First-principles data

Zr5RuFe4(110) (P4/mmm), 8.9 Å thick film by HSE (remark: doubtful) => work function 4.11 eV
PtCu6 (R-3m), (10-11) surface, 10.4 Å film by MS-PBEl => work function 4.25 eV
RhCo, (110)-cut slab, around 9 Å thick, {100} surface in the parent cubic setting, substitutional Ni on the outermost Co sites by HISS (remark: doubtful) => work function 4.59 eV
HfPtCuIn(110) (F-43m), 4.6 Å thick film by GGA-PBEsol => work function 4.42 eV
Ni2GaSi(110) (P4/mmm), 5.9 Å thick film by WC => work function 4.76 eV
RhSb, (001)-cut slab, ≈10 Å thick, Sb → Bi substitution at the outermost Sb sites by r²SCAN => work function 4.28 eV
Hf3NbAl2C2(11-20) (P3m1), 8.0 Å thick film by HSE => work function 3.10 eV
MgPtPdGe(110) (F-43m), 8.8 Å thick film by MS-B86bl => work function 4.17 eV
HfZrCoAs (P21/m), (100) surface, 9.9 Å film by mBEEF => work function 4.05 eV
Hf2Se3(010) (C2/c), 16.7 Å thick film by LDA => work function 4.26 eV
L12 VPd3(111), 6.6 Å thick film by GGA-PBEsol (remark: doubtful: the cells may be in different spin or electronic states, so their differences needn't come from the stated change) => work function 5.03 eV
W5As4(110) (I4/m), 13.6 Å thick film by HISS => work function 4.20 eV
Pt (I4/mmm), (110) surface, 11.9 Å film by GGA-PBEsol => work function 5.69 eV [experimental value: Pt (Fm-3m): work function 5.5 eV (single crystal, (110) face)]
ScZrZn2 (Cmcm), (010) surface, 4.7 Å film by GGA-PBEsol => work function 3.55 eV
La3Pd6Zn2Al, (10-10) film, about 10 Å thick (on the ordered crystal's own axes), with Ce for the outermost La by GGA-PBEsol (remark: doubtful: the cells may differ in a second way, such as a distortion that only some of them made, so their differences needn't come from the stated change) => work function 3.88 eV
TaNbWRu(110) (F-43m), 9.0 Å thick film by WC => work function 4.33 eV